When Ag on Mg's site in MgC20N2F28 in P-1 is calculated with the study of a defect (r2SCAN+rVV10, against HSE06's band edges), the defect formation energy for a midgap Fermi level, minimized over the allowed atomic chemical potentials is -2.64 eV.
We ran the study of a defect (r2SCAN, against HSE06's band edges) on carbon at an interstitial site (C_i) in orthorhombic Cu2S2Se2SnZn in Fmm2 and found that its defect formation energy for a midgap Fermi level, minimized over the allowed atomic chemical potentials is 3.95 eV and its formation energy of the interstitial with the Fermi level at midgap, referenced to the pure element is 3.95 eV.
When chlorine at an interstitial site (Cl_i) in monoclinic AgGeP3Si in Cm is calculated with the study of a defect (r2SCAN, against HSE06's band edges), the defect formation energy for a midgap Fermi level, minimized over the allowed atomic chemical potentials is 3.34 eV and the formation energy of the interstitial with the Fermi level at midgap, referenced to the pure element is 1.62 eV.
We ran the study of a defect (r2SCAN, against HSE06's band edges) on manganese at an interstitial site (Mn_i) in monoclinic S2TeZn3 in Cc and found that its defect formation energy for a midgap Fermi level, minimized over the allowed atomic chemical potentials is 1.83 eV and its formation energy of the interstitial with the Fermi level at midgap, referenced to the pure element is 1.52 eV.
We ran the study of a defect (r2SCAN, against HSE06's band edges, with one trapped carrier's self-interaction removed) on lithium at an interstitial site (Li_i) in ferroelectric orthorhombic zirconium oxide and found that its defect formation energy for a midgap Fermi level, minimized over the allowed atomic chemical potentials is -0.06 eV and its formation energy of the interstitial with the Fermi level at midgap, referenced to the pure element is -0.66 eV.
When lead incorporated on the bismuth sublattice (Pb_Bi) in Aurivillius-phase SBT in Cmc21 is calculated with the study of a defect (r2SCAN, against HSE06's band edges), the defect formation energy for a midgap Fermi level, minimized over the allowed atomic chemical potentials is 0.38 eV.
We ran the study of a defect (r2SCAN, against HSE06's band edges, with one trapped carrier's self-interaction removed) on tin incorporated on the vanadium sublattice (Sn_V) in α-zinc pyrovanadate in C2/c and found that its defect formation energy for a midgap Fermi level, minimized over the allowed atomic chemical potentials is 2.19 eV.
We ran the study of a defect (r2SCAN+rVV10, against HSE06's band edges) on nickel at an interstitial site (Ni_i) in monoclinic AgCuIn2Se2Te2 in C2 and found that its defect formation energy for a midgap Fermi level, minimized over the allowed atomic chemical potentials is 1.28 eV and its formation energy of the interstitial with the Fermi level at midgap, referenced to the pure element is 1.26 eV.
We ran the study of a defect (r2SCAN, against HSE06's band edges) on cobalt incorporated on the bismuth sublattice (Co_Bi) in α-bismuth trioxide in P21/c and found that its defect formation energy for a midgap Fermi level, minimized over the allowed atomic chemical potentials is 1.58 eV.
We ran the study of a defect (r2SCAN+rVV10, against HSE06's band edges) on hydrogen at an interstitial site (H_i) in tetragonal gallium bismuth phosphide (Ga2BiP) in I-42d and found that its defect formation energy for a midgap Fermi level, minimized over the allowed atomic chemical potentials is 1.80 eV.
We ran the study of a defect (r2SCAN, against HSE06's band edges, with one trapped carrier's self-interaction removed) on lithium incorporated on the magnesium sublattice (Li_Mg) in cubic ordered Mg0.75Cd0.25S in P-43m and found that its defect formation energy for a midgap Fermi level, minimized over the allowed atomic chemical potentials is 0.36 eV.
When lithium incorporated on the lead sublattice (Li_Pb) in beta-lead monoxide in Pbcm is calculated with the study of a defect (r2SCAN+rVV10, against HSE06's band edges, with one trapped carrier's self-interaction removed), the defect formation energy for a midgap Fermi level, minimized over the allowed atomic chemical potentials is 0.61 eV.
We ran the study of a defect (r2SCAN, against HSE06's band edges) on hydrogen at an interstitial site (H_i) in cubic SnS2 (tin(IV) sulfide) in Fd-3m and found that its defect formation energy for a midgap Fermi level, minimized over the allowed atomic chemical potentials is 0.51 eV.
When nitrogen incorporated on the oxygen sublattice (N_O) in rhombohedral Ag2C2O6Zn in R-3 is calculated with the study of a defect (r2SCAN+rVV10, against HSE06's band edges), the defect formation energy for a midgap Fermi level, minimized over the allowed atomic chemical potentials is 3.43 eV.
We ran the study of a defect (r2SCAN, against HSE06's band edges) on interstitial Ag in Ba5Sc6O14 in Cmc21 and found that its defect formation energy for a midgap Fermi level, minimized over the allowed atomic chemical potentials is 1.40 eV and its silver interstitial defect formation energy relative to the pure element, with the Fermi level at midgap is 1.40 eV.
When nickel at an interstitial site (Ni_i) in orthorhombic BaGeO3 (barium metagermanate) in P212121 is calculated with the study of a defect (r2SCAN, against HSE06's band edges), the defect formation energy for a midgap Fermi level, minimized over the allowed atomic chemical potentials is 1.25 eV and the formation energy of the interstitial with the Fermi level at midgap, referenced to the pure element is 1.25 eV.
When sodium at an interstitial site (Na_i) in orthorhombic AsS3Sb in Pnma is calculated with the study of a defect (r2SCAN+rVV10, against HSE06's band edges), the defect formation energy for a midgap Fermi level, minimized over the allowed atomic chemical potentials is 0.40 eV and the formation energy of the interstitial with the Fermi level at midgap, referenced to the pure element is -1.95 eV.
When potassium at an interstitial site (K_i) in tetragonal zinc indium tin antimonide (ZnIn2SnSb4) in I-42m is calculated with the study of a defect (r2SCAN, against HSE06's band edges), the defect formation energy for a midgap Fermi level, minimized over the allowed atomic chemical potentials is 1.60 eV and the formation energy of the interstitial with the Fermi level at midgap, referenced to the pure element is 0.36 eV.
We ran the study of a defect (r2SCAN, against HSE06's band edges) on interstitial Au in Lu3Ga5O12 in Ia-3d and found that its defect formation energy for a midgap Fermi level, minimized over the allowed atomic chemical potentials is 5.58 eV and its formation energy of the interstitial with the Fermi level at midgap, referenced to the pure element is 5.58 eV.
When sodium at an interstitial site (Na_i) in rhombohedral strontium molybdenum oxide (Sr3MoO6) in R-3 is calculated with the study of a defect (r2SCAN, against HSE06's band edges, with one trapped carrier's self-interaction removed), the defect formation energy for a midgap Fermi level, minimized over the allowed atomic chemical potentials is -0.21 eV and the sodium interstitial defect formation energy relative to the pure element, with the Fermi level at midgap is -1.34 eV.
We ran the study of a defect (r2SCAN, against HSE06's band edges) on interstitial Fe in InGa7As8 in F-43m and found that its defect formation energy for a midgap Fermi level, minimized over the allowed atomic chemical potentials is 2.25 eV and its formation energy of the interstitial with the Fermi level at midgap, referenced to the pure element is 2.25 eV.
When titanium incorporated on the tungsten sublattice (Ti_W) in orthorhombic zinc tungsten nitride (Zn3WN4) in Pmn21 is calculated with the study of a defect (r2SCAN, against HSE06's band edges), the defect formation energy for a midgap Fermi level, minimized over the allowed atomic chemical potentials is 2.58 eV and the E_form (lowest-energy defect site, midgap E_F, growth conditions favouring the defect) is 2.58 eV.
When Pd on Bi's site in Bi3Al5O12 in Ia-3d is calculated with the study of a defect (r2SCAN, against HSE06's band edges), the defect formation energy for a midgap Fermi level, minimized over the allowed atomic chemical potentials is 0.89 eV and the E_form (lowest-energy defect site, midgap E_F, growth conditions favouring the defect) is 0.89 eV.
When nitrogen incorporated on the oxygen sublattice (N_O) in monoclinic O4STe in Cc is calculated with the study of a defect (r2SCAN, against HSE06's band edges, with one trapped carrier's self-interaction removed), the defect formation energy for a midgap Fermi level, minimized over the allowed atomic chemical potentials is 2.31 eV.